Simulation summary

compound	system	method	remark	result
a (001) superlattice of perovskite SrTiO3 and BaTiO3	1 and 1 cation planes in turn, stress-free, space group Cm	r²SCAN+rVV10	not checked against measurements	computed energy band gap 2.5 eV
polar orthorhombic (Pca21) Hf0.5Zr0.5O2 with Y on 12.5% of the cation sites and Ta on 12.5% of the cation sites	unstressed, a single quasi-random Hf12Zr12Y4Ta4O64 supercell, uniform P reversal in which polar and spacer layers trade places	HSE06 on r²SCAN+rVV10 geometries	another path to the same state is lower	computed energy band gap (at the transition state) 5.7 eV
Pca2₁ ZrO2 with 6.25% Sc on cation sites, compensated by vacancies on 1.56% of O sites	(111) film under -2% biaxial strain, one quasirandom Zr30Sc2O63 supercell, lowest of the unconstrained polarization-reversal paths found, 32 f.u. reversed	HSE06 on r²SCAN+rVV10 geometries	-	computed energy band gap (at the transition state) 5.3 eV
tetragonal (P42/nmc) HfO2 with Co on 6.25% of the cation sites and compensating vacancies on 3.12% of the O sites	stress-free, one quasi-random Hf30Co2O62 cell	DFT-HSE06	not checked against measurements; the tetragonal cell is distorted, and is tetragonal only on average	computed energy band gap (counting any defect levels) 4.9 eV
yttrium-doped wurtzite GaN (16.7% of cation sites)	(0001) film, equibiaxial strain +2%, one SQS realization, cell contents Ga40Y8N48	HSE06 on r²SCAN+rVV10 geometries	this method missed its lab check	computed energy band gap (counting any defect levels) 2.9 eV
erbium-doped wurtzite AlN (4.17% of cation sites)	zero stress, one Al46Er2N48 special quasirandom structure (SQS)	DFT-HSE06	this method missed its lab check; 4f levels left out	computed energy band gap (counting any defect levels) 5.4 eV
5-layer stack of MoS2 in AbA BcB AbA BcB CaC stacking	site letters run upward through the stack, cations lowercase and anions uppercase	r²SCAN+rVV10	not checked against measurements	computed energy band gap 1.1 eV
vacancy-compensated La-doped Hf0.5Zr0.5O2 (monoclinic, P21/c) with 6.25% La on cation sites and 1.56% vacancies on O sites	lattice-matched to the polar phase's (001) plane under +2% biaxial strain, own minimum-energy orientation, cation disorder from a single Hf15Zr15La2O63 SQS	DFT (LDA)	not checked against measurements	computed energy band gap (counting any defect levels) 3.4 eV
cell of 16 MgO formula units in the NaCl structure with 2 Be substituting for Mg	single SQS, (001) film under -1% biaxial strain, space group P1	DD-PBE0 on r²SCAN+rVV10 geometries	not checked against measurements	computed energy band gap 8.0 eV
P21/c-phase HfO2 with 12.5% Si on cation sites, the dopants filling adjacent cation planes in turn, with the plane normal along the polar phase's b axis	fully relaxed Hf28Si4O64 supercell	HSE06 on r²SCAN+rVV10 geometries	not checked against measurements; the monoclinic phase is strongly distorted	computed energy band gap (counting any defect levels) 5.8 eV
layered hexagonal GaN doped with 8.33 cat% Lu, held flat	-3% biaxial strain relative to the wurtzite phase's (0001) plane, one Ga44Lu4N48 SQS cell	DFT-PBEsol	the same calculation in HSE06 missed its lab check	computed energy band gap (counting any defect levels) 1.3 eV
Hf0.5Zr0.5O2 + 6.25 at.% Ce (cation basis), orthorhombic Pbca, antipolar	lattice-matched to the polar phase's (001) plane under +1% biaxial strain, own minimum-energy orientation, cation disorder from a single Hf15Zr15Ce2O64 SQS	DFT-PBEsol	not checked against measurements	computed energy band gap (counting any defect levels) 2.2 eV